[vdW-DF2] SiH4 on the bare Ta-terminated θ-TaN(0001) surface, non-dissociative adsorption, θ = 1.12 nm⁻² (remark: the surface is metastable, as it has a lower form; at best metastable, as a reacted form is lower in r2SCAN+rVV10): shortest bond from adsorbate Si to surface Ta = 2.62 Å